GeAsSe glass (atomic ratio Ge:As:Se = 23:19:58) by r2SCAN with HSE06's shift (remark: a learned potential made the glass) → index of refraction (n) for 1550 nm light 2.700
amorphous Ge33Se34S33 by r2SCAN with HSE06's shift (remark: a learned potential made the glass) → index of refraction (n) for 1550 nm light 2.220
amorphous Sb22As19Se59 by r2SCAN with HSE06's shift (remark: a learned potential made the glass) → index of refraction (n) for 1550 nm light 3.104
amorphous Sb18Ge15Se67 by r2SCAN with HSE06's shift (remark: a learned potential made the glass) → index of refraction (n) for 1550 nm light 2.784
GeTeSe glass (atomic ratio Ge:Te:Se = 19:38:43) by r2SCAN with HSE06's shift (remark: a learned potential made the glass) → index of refraction (n) for 1550 nm light 3.182
GeSeS glass (atomic ratio Ge:Se:S = 16:23:61) by r2SCAN with HSE06's shift (remark: a learned potential made the glass) → index of refraction (n) for 1550 nm light 2.165
GeSbTe glass (atomic ratio Ge:Sb:Te = 16:22:62) by r2SCAN with HSE06's shift (remark: a learned potential made the glass) → index of refraction (n) for 1550 nm light 5.209
amorphous Ge32Se34Te34 by r2SCAN with HSE06's shift (remark: a learned potential made the glass) → index of refraction (n) for 1550 nm light 3.371
GeSiTeSe glass (atomic ratio Ge:Si:Te:Se = 24:10:25:41) by r2SCAN with HSE06's shift (remark: a learned potential made the glass) → index of refraction (n) for 1550 nm light 2.969
GeTe glass (atomic ratio Ge:Te = 41:59) by r2SCAN with HSE06's shift (remark: a learned potential made the glass) → index of refraction (n) for 1550 nm light 4.578
amorphous Ge30Te55Se15 by r2SCAN with HSE06's shift (remark: a learned potential made the glass) → index of refraction (n) for 1550 nm light 3.836
AsSbTe glass (atomic ratio As:Sb:Te = 18:24:58) by r2SCAN with HSE06's shift (remark: a learned potential made the glass) → index of refraction (n) for 1550 nm light 4.837